First-principles data

Q: What does r²SCAN give for a Zn atom (bonded to 4 O; 3.76 Å from the defect) at interstitial H (charge -1; as H on metal; nearest metals Zn at 1.6 Å, Ga at 2.4 Å, Ga at 2.6 Å, Zn at 3.3 Å and Zn at 3.4 Å) in amorphous InGaZnO4 generated with a cooling rate of 270 K/ps (remark: such values missed their lab check; a learned potential made the glass; usually not the lowest form at this charge; includes a lasting rearrangement of the glass)?
A: The quadrupole coupling C_Q of ⁶⁷Zn is -25.3 MHz and the field-gradient asymmetry η is 0.65.